compound, space group, functional, α_sol (flat surface) [%], plasmonic figure of merit −ε′/ε″ at 633 nm, reflectivity at 633 nm [%], light transmittance τv of a layer of thickness 10 nm under daylight illumination [%]
PtCdSi, Pnma, DFT (r2SCAN), 26, 1.88, 80, 49